Computed values

CCCC* dissociation into CCC* and C* on Ir(211) by harmonic transition-state theory on optB88-vdW//rev-vdW-DF2 (remark: the same calculation in rev-vdW-DF2 missed its lab check on barriers) => log10 k$_{fwd}$ (s⁻¹) at 200 °C 1.1, log10 k$_{fwd}$ (s⁻¹) at 300 °C 3.2, log10 k$_{fwd}$ (s⁻¹) at 400 °C 4.6, 300 °C reverse rate constant per site at unit coverages, log10(k/s⁻¹) 0.6
reaction Ti(N(CH3)2)(NH3)(Cp)* → Ti(N(CH3)2)(NH2)(Cp)* + H* on N/Ti-terminated TiN(100) by harmonic transition-state theory on rev-vdW-DF2 (remark: this method missed its lab check on barriers) => log10 k$_{fwd}$ (s⁻¹) at 200 °C 10.3, log10 k$_{fwd}$ (s⁻¹) at 300 °C 10.6, log10 k$_{fwd}$ (s⁻¹) at 400 °C 10.8, 300 °C reverse rate constant per site at unit coverages, log10(k/s⁻¹) 3.0